Calculated properties

[PBE0-D3(BJ)/SMD//B3LYP-D4 with 12 explicit outer waters] [Cu(H₂O)₆]^2+ + C₇H₆N₂ <=> [Cu(C₇H₆N₂)(H₂O)₅]^2+ + H₂O (aqueous), ligand, in any protonation state: benzimidazole (remark: the same calculation in ωB97M-V/SMD missed its lab check; the method's mean absolute error on like measurements is 3.3 log units): decadic logarithm of the complexation constant at 25 °C = 5.6
[ωB97M-V/C-PCM//B3LYP-D4 with no outer waters] the aqueous equilibrium [Rh(H2O)6]³⁺ + C2H4NO2⁻ ⇌ [Rh(C2H4NO2)(H2O)4]²⁺ + 2 H2O, ligand, in any protonation state: glycinate (remark: the same calculation in ωB97M-V/SMD missed its lab check): decadic logarithm of the complexation constant at 25 °C = 41.7
[ωB97M-V/SMD//B3LYP-D4 with 12 explicit outer waters] reaction [La(C₂O₄)(H₂O)₆]⁺ + C₂O₄²⁻ ⇌ [La(C₂O₄)₂(H₂O)₄]⁻ + 2 H₂O in aqueous solution, ligand, in any protonation state: oxalate (remark: this method missed its lab check; the method's mean absolute error on like measurements is 2.5 log units): decadic logarithm of the complexation constant at 25 °C = 4.1, standard free energy of reaction (ΔG°_r, 25 °C) = -23.7 kJ/mol
[LC-ωPBE-D3(BJ)/SMD//B3LYP-D4 with no outer waters] aqueous complex formation ([Ce(H₃SiO₄)(H₂O)₇]^2+ + H₃SiO₄^- = [Ce(H₃SiO₄)₂(H₂O)₆]^+ + H₂O), ligand, in any protonation state: silicate (remark: the same calculation in ωB97M-V/SMD missed its lab check; the method's mean absolute error on like measurements is 10.4 log units): decadic logarithm of the complexation constant at 25 °C = 9.5
[ωB97M-V/C-PCM//B3LYP-D4 with no outer waters] formation of the neutral complex [Ge(C₆H₄O₂)(H₂O)] from [Ge(H₂O)₄]²⁺ and C₆H₄O₂²⁻ with release of 3 H₂O in aqueous solution, ligand, in any protonation state: catecholate (remark: the same calculation in ωB97M-V/SMD missed its lab check): decadic logarithm of the complexation constant at 25 °C = 67.7
[ωB97M-V/C-PCM//B3LYP-D4 with no outer waters] [Rh(NH₃)₅(H₂O)]³⁺(aq) + NH₃(aq) ⇌ [Rh(NH₃)₆]³⁺(aq) + H₂O (remark: the same calculation in ωB97M-V/SMD missed its lab check): decadic logarithm of the complexation constant at 25 °C = 10.0
[ωB97M-V/C-PCM//B3LYP-D4 with no outer waters] the aqueous equilibrium [La(SO4)(H2O)8]⁺ + SO4²⁻ ⇌ [La(SO4)2(H2O)7]⁻ + H2O, ligand, in any protonation state: sulfate (remark: the same calculation in ωB97M-V/SMD missed its lab check): decadic logarithm of the complexation constant at 25 °C = 14.2
[ωB97M-V/SMD//B3LYP-D4 with no outer waters] formation of the neutral complex [Ba(C₂H₆O₇P₂)(H₂O)₇] from [Ba(H₂O)₉]²⁺ and C₂H₆O₇P₂²⁻ with release of 2 H₂O in aqueous solution, ligand, in any protonation state: 1-hydroxyethane-1,1-diphosphonate (remark: this method missed its lab check; the method's mean absolute error on like measurements is 9.3 log units): decadic logarithm of the complexation constant at 25 °C = 8.5, standard free energy of reaction (ΔG°_r, 25 °C) = -48.8 kJ/mol